First-principles data

Task: estimate the WC result for HfNb2TiO8 in P2/m (remark: doubtful: it includes the strain energy of another functional's geometry).
Answer: enthalpy of formation -2.93 eV per atom

Task: estimate the SevenNet-l3i5 (machine-learned potential) result for ScLu₅N₆ in C2/m.
Answer: enthalpy of formation -1.91 eV per atom

Q: What does PET-MAD-S 1.6 (machine-learned potential) give for Cd3Hg2S4Se in Imm2?
A: The enthalpy of formation is -0.47 eV per atom.

Q: What does r²SCAN give for Cs₂YbBrCl₃ in Cmmm?
A: The enthalpy of formation is -2.54 eV per atom.

Task: estimate the SOGGA11 result for Zr4Ti2TaBi in Amm2 (remark: doubtful: it includes the strain energy of another functional's geometry).
Answer: enthalpy of formation -0.07 eV per atom

Task: estimate the MACE-MPA-0 (machine-learned potential) result for ZrV₃S₅Te₃ in P3m1 (remark: doubtful: it includes the strain energy of another functional's geometry).
Answer: enthalpy of formation -0.72 eV per atom

Q: What does r2SCAN+rVV10 give for W2MoSe4Te2 in P-6m2?
A: The enthalpy of formation is -0.47 eV per atom.

Task: estimate the r2SCAN+rVV10 result for VSnO₄ in Pmc2₁.
Answer: enthalpy of formation -2.16 eV per atom

Q: What does PET-OMat-S (machine-learned potential) give for Nb₅Mn₄Ni in P4/mmm?
A: The enthalpy of formation is -0.10 eV per atom.

Task: estimate the MS-B86bl result for H₂Pb₂O₃ in P-3m1 (remark: doubtful: it includes the strain energy of another functional's geometry).
Answer: enthalpy of formation -0.77 eV per atom

Task: estimate the SevenNet-0 (machine-learned potential) result for PdPtNi₂Ge₂ in P4mm.
Answer: enthalpy of formation -0.45 eV per atom

Task: estimate the DFT-LDA result for Hg6S2SeTe3 in C2/m (remark: doubtful: it includes the strain energy of another functional's geometry).
Answer: enthalpy of formation -0.07 eV per atom

Task: estimate the DFT-LDA result for HfAgGe2 in P4/nmm.
Answer: enthalpy of formation -0.39 eV per atom

Q: What does r2SCAN+D3(BJ) give for Ta2WZrSe8 in P-6m2?
A: The enthalpy of formation is -0.92 eV per atom.

Task: estimate the r²SCAN result for CaCdMo₂O₈ in I-4.
Answer: enthalpy of formation -2.38 eV per atom

Task: estimate the HSE result for SrIn₂SnO₆ in R-3 (remark: doubtful: it includes the strain energy of another functional's geometry).
Answer: enthalpy of formation -1.95 eV per atom